InCs2Br5 (P4/mmm) / PBEsol+D3 / volume: 38.8 Å^3/atom
In2CuNiPd (P3m1) / MACE-MPA-0 (machine-learned potential) / formation enthalpy: -0.16 eV/atom
NiCo2Ir, (11-20)-oriented slab, thickness of about 8 Å, with substitution of the outermost Co by Pt / TM / calculated band gap Eg: 0.00 eV
TiHf2S6, atomically thin sheet / HISS / calculated largest spacing between adjacent energy levels near the Fermi level: 2.051 eV / calculated E_LUMO − E_HOMO: 2.051 eV
In2Cu3 (P-3m1) / r2SCAN / a-axis length: 4.227 Å / c-axis length: 5.366 Å
YPt6B2 (P-31m), C substituting for B, 1 in 6 / PET-OMAD-S (machine-learned potential) / substitution energy: 2.19 eV
(0001) Al2Ti6O surface (P-3m1), 13.9 Å thick / PBEsol / WF: 4.50 eV
ordered Ga0.4Al0.6P0.6Sb0.4 (Cm), substitutional magnesium on the gallium site (site 1 of 2), 1 of 6 replaced / LDA (remark: doubtful: it includes the strain energy of another functional's geometry) / substitution energy: 0.05 eV
(0001) Ru3Ta surface (P6_3/mmc), 6.5 Å thick / r²SCAN+D3(BJ)-ATM / surface energy γ: 2.76 J/m2
Cr3Si-type SnMo3, substitutional zirconium on the molybdenum site, 1 of 24 replaced / r2SCAN / mean density of states in a window of roughly ±0.4 eV centred on EF: 0.537 states/eV per atom
(11-20) V4C2PS surface (P-6m2), 7.6 Å thick / rMS-RPBEl (remark: doubtful: it includes the strain energy of another functional's geometry) / surface energy γ: 2.04 J/m2
Ba2La2CuAgO8 (Amm2) / SevenNet-l3i5 (machine-learned potential) / volume: 15.4 Å^3/atom